Computed values

At the PET-OMAD-S (machine-learned potential) level, Li1 Na1 Sb2 Se4 in Pmm2 (+2% [001] uniaxial strain) shows an energy relative to the unstrained cell of 1.101 meV/atom and a uniaxial stress, positive in tension of 0.628 GPa.
According to DFT (PBEsol), Ba3 O9 Sn1 Ti2 in Cmm2 (ε = +2.4% along [010], all other strain components zero) has an energy relative to the unstrained cell of 6.694 meV/atom and a uniaxial stress, positive in tension of 6.989 GPa.
According to SevenNet-l3i5 (machine-learned potential), tetragonal Ta in P42/mnm (-1% [001] uniaxial strain) has an energy relative to the unstrained cell of 0.670 meV/atom and a uniaxial stress, positive in tension of -1.089 GPa.
At the DFT (PBEsol) level, Ba1 Hf2 O6 Sr1 in Fm-3m (under biaxial strain of +3% in the (001) plane) shows an energy relative to the unstrained cell of 28.02 meV/atom and a mean in-plane stress, positive in tension of 10.13 GPa.
At the BLYP level, Ga1 In2 N5 Sc2 in R3m (under biaxial strain of -0.75% in the (0001) plane) shows an energy relative to the unstrained cell of 1.708 meV/atom and a mean in-plane stress, positive in tension of -3.003 GPa.
According to Tersoff (force field), ordered Ge0.75Si0.25 in P-6m2 (-2% [0001] uniaxial strain) has an energy relative to the unstrained cell of 4.410 meV/atom and a uniaxial stress, positive in tension of -3.243 GPa.
At the SevenNet-l3i5 (machine-learned potential) level, Ba1 O6 Ru2 Sr1 in Amm2 (+1.6% [100] uniaxial strain) shows an energy relative to the unstrained cell of 1.299 meV/atom and a uniaxial stress, positive in tension of 1.958 GPa.
At the DFT (PBE) level, Ge2 N2 O1 in Cmc21 (under biaxial strain of -1.6% in the (001) plane) shows an energy relative to the unstrained cell of 4.583 meV/atom and a mean in-plane stress, positive in tension of -3.150 GPa.
According to PET-OMAD-S (machine-learned potential), Mo2 Nb2 W1 in R-3m (under biaxial strain of -2% in the (0001) plane) has an energy relative to the unstrained cell of 10.67 meV/atom and a mean in-plane stress, positive in tension of -5.304 GPa.
According to PET-OMAD-S (machine-learned potential), Au1 Mg2 Ni1 in P4/mmm (under biaxial strain of +0.5% in the (110) plane) (remark: doubtful: it relaxed to a cell whose proportions differ from the given one's by over 8%) has an energy relative to the unstrained cell of 0.165 meV/atom and a mean in-plane stress, positive in tension of 0.343 GPa.
At the DFT (PBEsol) level, Mn1 O4 Rh2 in Fd-3m (under biaxial strain of +2.4% in the (001) plane, other dimensions fixed) (remark: doubtful) shows an energy relative to the unstrained cell of 14.81 meV/atom.
At the DFT (PBEsol) level, stannite-type Cu2CdSnSe4 (under biaxial strain of -1.6% in the (001) plane) shows an energy relative to the unstrained cell of 2.458 meV/atom and a mean in-plane stress, positive in tension of -1.043 GPa.